Simulation summary

amorphous-phase InGaZnO4, 11 O atoms (those within 4 Å of the defect) at an O vacancy (charge 0; the missing O was bonded to 2 Ga and 1 Zn; nearest metals Ga at 1.3 Å, Zn at 1.9 Å, Ga at 2.5 Å, Ga at 3.1 Å and Zn at 3.4 Å) | DFT (r2SCAN) (remark: not checked against measurements; a learned potential made the glass) | initial-state contribution to the mean oxygen 1s binding-energy shift from the same atoms in the absence of the defect: 0.04 eV